Calculated properties

With DFT-r2SCAN, we obtain for SrMg5Te6 in C2/m a formation energy from the elements of -1.1 eV/atom.